Calculated properties

When Si: silicon with 1 B added and 3 Si removed, structure 7c3955 is calculated with PBEsol, the E − E_start is -1.64 eV.
We ran PBEsol on HfO2: polar orthorhombic HfO2 with 1 N, 1 Zr and 1 H added, and 1 Hf and 1 O removed, structure d3ce54 and found that its E − E_start is 0.00 eV.